First-principles data

GaAlO₃ [R3̄, rhombohedral] by MACE-MPA-0 (machine-learned potential) → total energy with respect to the R32-ordered phase -1.406 meV per atom
ScLuO₃ [R3c, rhombohedral] by DFT-PBEsol (remark: doubtful: it includes the strain energy of another functional's geometry) → total energy with respect to the R32-ordered phase -16.03 meV per atom